Computed values

With HSE06 on r²SCAN geometries, we obtain for an In atom (neighbours O at 1.98, 2.06, 2.11 and 2.20 Å; nearest metal Ga at 3.34 Å; 4.55 Å from the defect) at an O vacancy (charge +1; the missing O was bonded to 2 Ga and 2 Zn; nearest metals Ga at 1.7 Å, Ga at 1.9 Å, Zn at 2.5 Å, Zn at 3.3 Å and Zn at 3.7 Å) in low-density a-InGaZnO4 model with ρ = 5.24 g·cm⁻³ (remark: not checked against measurements; a learned potential made the glass; this method's Ga and In couplings were 30 to 70% too small in two measured radicals; the isotropic part lacks core polarization; this form is never the stable one in HSE06) a ¹¹⁵In Fermi contact hyperfine coupling of 75.1 MHz, a principal ¹¹⁵In hyperfine coupling constant of least magnitude of 72.2 MHz, a ¹¹⁵In HFCC (intermediate-magnitude principal component) of 72.7 MHz and a ¹¹⁵In A-tensor principal value (largest by absolute value) of 80.2 MHz.